Computed values

IrCo2PtAl4 (R-3m, No. 166); PBEsol+DMFT; theoretical band gap: 0.00 eV
PbZnO2 (P4mm), on the lattice of SnZnO2; HSE06 hybrid DFT; theoretical band gap: 1.56 eV